{"compound": "diamond cubic Si", "space_group": "Fd-3m", "system": "In on Si's site next to interstitial Ni, charge 0, spin 1/2, about Cs symmetry, nucleus: Si with 4 Si at 2.33 to 2.36 Å, 4.47 Å from the atom with the most spin, mean of 2 alike", "method": "r2SCAN on HSE06 geometries", "N↑ − N↓ in the atom's Voronoi cell [electrons]": 0.022}
{"compound": "monoclinic HfO2", "space_group": "P21/c", "system": "Nb on Hf's site next to interstitial F, charge -2, spin 1, about C1 symmetry, nucleus: Hf with 7 O at 2.07 to 2.23 Å, 3.47 Å from the atom with the most spin", "method": "r2SCAN on HSE06 geometries", "N↑ − N↓ in the atom's Voronoi cell [electrons]": 0.007}
{"compound": "4H-SiC", "space_group": "P63mc", "system": "Ta on Si's site, 4H polytype, charge 0, spin 1/2, on the quasi-cubic site of Si, about C1 symmetry, nucleus: Si with 4 C at 1.86 to 1.91 Å, 3.04 Å from the atom with the most spin", "method": "DD-PBE0 on HSE06 geometries", "remark": "not fully relaxed", "N↑ − N↓ in the atom's Voronoi cell [electrons]": 0.019}